DFT results

Task: estimate the r2SCAN result for CoCuBeSi in F-43m.
Answer: formation energy -0.2 eV atom⁻¹

Task: estimate the r2SCAN result for CdIn2Se2S2 in F-43m.
Answer: volume 25 Å³/atom

Q: What does r2SCAN+rVV10 give for Pt2GaAl in P21?
A: The magnetic moment is 0.0 Bohr magnetons per atom.

Q: What does r2SCAN give for CaSmSi2 (calcium samarium silicide) in Pmmn (remark: 4f moments left out)?
A: The magnetic moment is 0.0 Bohr magnetons per atom.

Q: What does r2SCAN give for the (001) face of YFeNiSi2 (yttrium iron nickel silicide) in I-4m2?
A: The workfunction is 2.9 eV.

Q: What does r2SCAN+U give for MgFe5V6O24 (magnesium iron vanadium oxide) in P1?
A: The bulk modulus B is 94 GPa.

Q: What does r2SCAN give for the neutral point defect V_{Ca} in Ba4CaGe2Bi in I4/mcm?
A: The vacancy-induced change in total magnetic moment is -1.48 μ_B.

Task: estimate the r2SCAN+rVV10 result for Ba2Sr6LaAsS8 in P4_2/mnm.
Answer: formation energy -2.4 eV atom⁻¹

Q: What does r2SCAN give for the (111) surface of Na8GaAl4HSi6BO26F in P1 (remark: may be polar)?
A: The γ_surf is 1.3 J/m².

Task: estimate the r2SCAN result for Zr2CdC (zirconium cadmium carbide) in P6_3/mmc.
Answer: volume 18 Å³/atom

Q: What does r2SCAN give for LiTa6Nb12C15S6 in P31m?
A: The elastic modulus is 203 GPa.

Task: estimate the r2SCAN+rVV10 result for Na8Au2Te5Cl30 in P-1.
Answer: bulk modulus B 12 GPa

Q: What does RPBE give for the (0001) surface of Li2Hf3N4 in P63/mmc (slab: large)?
A: The CO adsorption energy (RPBE) is -0.35 eV.

Q: What does r2SCAN give for C40 TaGe2 in P6422?
A: The magnetic moment is 0.0 Bohr magnetons per atom.

Task: estimate the r2SCAN result for the (0001) surface of 1T-TiTe2 in P-3m1 (slab: large).
Answer: *OOH adsorption energy ΔE from r2SCAN 5.01 eV

Task: estimate the r2SCAN result for Ca4La6IrPd39Al10 in Pmmm.
Answer: mass per unit volume 9.27 g/cm3, signed distance to the hull of all other phases (positive above) 46 meV/atom, E_coh per atom 4.72 eV atom⁻¹ and total density of states (TDOS) at EF 0.34 per eV per atom